First-principles data

cubic Ta3Zn2N in P4_132, #213 / AM05 / calculated E_LUMO − E_HOMO: 0.000 eV
WMoSe2Te2 in P-3m1, Sb substituting for W, 1 in 6 / LDA / calculated E_LUMO − E_HOMO: 0.000 eV
antiperovskite Ba3SnO in Pm-3m, N substituting for O, 1 in 8 / HSE06 / calculated E_LUMO − E_HOMO: 0.000 eV
tetragonal ordered Sn0.0625Si0.4375Ge0.5 in P-42m, #111, neutral vacant Si site (site 4 of 4), cell size N_atoms = 32 / GFN1-xTB (tight binding) / calculated E_LUMO − E_HOMO: 0.000 eV
kesterite CZTS, Pd substitutional on Zn, 1-in-4 replacement / LDA (remark: doubtful: the moment doesn't fit the electron count, so bands are partly filled on this k-mesh) / calculated E_LUMO − E_HOMO: 0.000 eV
B20 cobalt monosilicide in P2_13, #198 / PBEsol / calculated E_LUMO − E_HOMO: 0.000 eV
rhombohedral Al7P2AsSb4 in R3m, #160, Sn substitutional on Sb (site 1 of 4), 1-in-16 replacement / PBEsol (remark: doubtful: the moment doesn't fit the electron count, so bands are partly filled on this k-mesh) / calculated E_LUMO − E_HOMO: 0.000 eV
tetragonal Cs3Au2I in P4/mmm, #123, Zn substitutional on Au, 25% Zn doping / HSE06 / calculated E_LUMO − E_HOMO: 0.000 eV
rhombohedral Sb4Se3 in R-3m, #166 / HSE06+D3(BJ) / calculated E_LUMO − E_HOMO: 0.050 eV
orthorhombic SrV2O5 in Pmmn, #59, Cr substitutional on vanadium, 1-in-8 replacement / vdW-DF2 / calculated E_LUMO − E_HOMO: 0.299 eV
rhombohedral Ga2Al2NP3 in R3m, #160, neutral Al-on-P antisite defect (next to 3 Al and 1 Ga), cell size N_atoms = 32 / r²SCAN (remark: doubtful: the moment doesn't fit the electron count, so bands are partly filled on this k-mesh) / calculated E_LUMO − E_HOMO: 0.000 eV
SbGaS2Te in Cc, I substituting for Te, 1 in 6 / HSE06 / calculated E_LUMO − E_HOMO: 0.953 eV / total magnetic moment per cell: 1 μB / max. atomic spin moment m_s: 0.278 μB
Mg8SiGe3 in Pm-3m, neutral Mg vacancy, 24-atom cell / PBEsol / calculated E_LUMO − E_HOMO: 0.000 eV
trigonal Na3InCl6, S substitutional on Cl, 1-in-24 replacement / r2SCAN+rVV10 / calculated E_LUMO − E_HOMO: 1.178 eV
diamond cubic Si in Fd-3m, Mo substituting for Si, 1 in 54 / LDA (remark: doubtful: the moment doesn't fit the electron count, so bands are partly filled on this k-mesh) / calculated E_LUMO − E_HOMO: 0.000 eV
Sc2GeSe4 in R3m, Br substituting for Se (site 1 of 4), 1 in 16 / LDA / calculated E_LUMO − E_HOMO: 0.000 eV